compound	symmetry	method	electronic density of states near the Fermi level (within about 0.2 eV) [states/eV per atom]
In3Au4Y2	P-3m1	DFT (r2SCAN)	0.340